First-principles data

We ran HSE06+D3(BJ) on trigonal SnNbS2Se2 [#164] and found that its density of electronic states g(E) within roughly 0.2 eV on either side of the Fermi level is 0.289 states/eV per atom, its VRH shear modulus G is 34.65 GPa, its E_Hill is 84.58 GPa, its c11 is 154.6 GPa, its c12 is 40.18 GPa and its c13 is 18.19 GPa.